crystal; space group; functional; volume [Å³ per atom]
PbZnSSe; P63mc, hexagonal; MACE-MPA-0 (machine-learned potential); 29.4